Calculated properties

rhombohedral Al2YScO6 (space group R32), at 3 GPa / PBEsol / change in volume: -1.420 %
Pb3ZrTi2O9 (space group Pmm2) / PBE / volume: 14 Å³ per atom
SiGe (space group Pm), -1.6% uniaxial strain along [010] / Tersoff (force field) / energy relative to the unstrained cell: 2.398 meV/atom / uniaxial stress, positive in tension: -2.257 GPa
tetragonal Sn3HfO8 (space group I-42m), at 5 GPa / r2SCAN / volume: 11 Å³ per atom